At the ωB97M-V/SMD//B3LYP-D4 level, the aqueous reaction CH3C(O)OOH + Si(OH)3(Si(OH)3) → CH3COOH + Si(OH)3(OSi(OH)3) (undissociated molecules at 1 mol/L in pure water, no explicit solvent) (remark: checked against only a few measurements) shows a ΔG at 25 °C of -592.6 kJ mol⁻¹ and a ΔE$_{elec}$ of reaction of -604.5 kJ mol⁻¹.
According to r²SCAN-D4/SMD//B3LYP-D4, the aqueous reaction CH3C(O)OOH + H10Si5 (SMILES [SiH2]1[SiH2][SiH2][SiH2][SiH2]1) → CH3COOH + H10OSi5 (SMILES O1[SiH2][SiH2][SiH2][SiH2][SiH2]1) (undissociated molecules at 1 mol/L in pure water, no explicit solvent) (remark: checked against only a few measurements) has a ΔG at 25 °C of -469.4 kJ mol⁻¹.
At the LC-ωPBE-D3(BJ)/SMD//B3LYP-D4 level, the aqueous reaction with reactants HOCl and SiH(OH)$_{3}$ and products HCl and Si(OH)$_{4}$ (undissociated molecules at 1 mol/L in pure water, no explicit solvent) (remark: checked against only a few measurements) shows a ΔG at 25 °C of -365.9 kJ mol⁻¹.
At the DLPNO-CCSD(T)/CBS//B3LYP-D4 plus ωB97M-V/SMD solvation level, the aqueous reaction Si(OH)3(OC(O)(CH3)) + H2O → CH3COOH + Si(OH)4 (undissociated molecules at 1 mol/L in pure water, no explicit solvent) (remark: checked against only a few measurements) shows a ΔG at 25 °C of -22.6 kJ mol⁻¹.
At the ωB97M-V/C-PCM//B3LYP-D4 level, the aqueous reaction H$_{2}$O$_{2}$ + Si(OH)$_{3}$(Si(SiH$_{3}$)$_{3}$) → H$_{2}$O + Si(OH)$_{3}$(OSi(SiH$_{3}$)$_{3}$) (undissociated molecules at 1 mol/L in pure water, no explicit solvent) (remark: checked against only a few measurements) shows a ΔG at 25 °C of -509.4 kJ mol⁻¹.
According to r²SCAN-D4/SMD//B3LYP-D4, the aqueous reaction with reactants HF and Si(OH)$_{3}$(SiF$_{3}$) and products SiF$_{4}$ and SiH(OH)$_{3}$ (undissociated molecules at 1 mol/L in pure water, no explicit solvent) (remark: checked against only a few measurements; the continuum hydrates HF too weakly) has a ΔG at 25 °C of -146.6 kJ mol⁻¹.
At the ωB97M-V/C-PCM//B3LYP-D4 level, the transformation of Si(NH$_{2}$)(SiH$_{3}$)$_{2}$(NHSiH$_{3}$) plus H$_{3}$PO$_{4}$ into SiH$_{3}$(NH$_{2}$) plus Si(NH$_{2}$)(SiH$_{3}$)$_{2}$(OP(O)(OH)$_{2}$) under aqueous conditions (undissociated molecules at 1 mol/L in pure water, no explicit solvent) (remark: checked against only a few measurements) shows a ΔG at 25 °C of -37.3 kJ mol⁻¹.
At the r²SCAN-D4/SMD//B3LYP-D4 level, the reaction SiF$_{3}$(Si(GeH$_{3}$)$_{2}$(SiH$_{3}$)) + H$_{2}$O → SiF$_{3}$(OH) + SiH(GeH$_{3}$)$_{2}$(SiH$_{3}$) in aqueous solution (undissociated molecules at 1 mol/L in pure water, no explicit solvent) (remark: checked against only a few measurements) shows a ΔG at 25 °C of -102.6 kJ mol⁻¹.
According to LC-ωPBE-D3(BJ)/SMD//B3LYP-D4, the formation of P(O)(OH)$_{2}$(OHf(OH)(OSiH$_{3}$)$_{2}$) and SiH$_{3}$(OH) from H$_{3}$PO$_{4}$ and Hf(OH)(OSiH$_{3}$)$_{3}$ in water (undissociated molecules at 1 mol/L in pure water, no explicit solvent) (remark: checked against only a few measurements) has a ΔG at 25 °C of -7.8 kJ mol⁻¹.
According to ωB97M-V/C-PCM//B3LYP-D4, the aqueous reaction with reactants HOCl and Ge(OH)(SiH$_{3}$)$_{3}$ and products HCl and Ge(OH)(SiH$_{3}$)$_{2}$(OSiH$_{3}$) (undissociated molecules at 1 mol/L in pure water, no explicit solvent) (remark: checked against only a few measurements) has a ΔG at 25 °C of -358.9 kJ mol⁻¹.
According to ωB97M-V/C-PCM//B3LYP-D4, the aqueous reaction HF + SiF3(OHf(OH)3) → SiF4 + Hf(OH)4 (undissociated molecules at 1 mol/L in pure water, no explicit solvent) (remark: checked against only a few measurements) has a ΔG at 25 °C of 15.6 kJ mol⁻¹.
According to PBE0-D3(BJ)/SMD//B3LYP-D4, the aqueous reaction with reactants NH$_{2}$OH and SiH$_{3}$(GeH$_{3}$) and products GeH$_{2}$(ONH$_{2}$)(SiH$_{3}$) and H$_{2}$ (undissociated molecules at 1 mol/L in pure water, no explicit solvent) (remark: checked against only a few measurements) has a ΔG at 25 °C of 20.3 kJ mol⁻¹.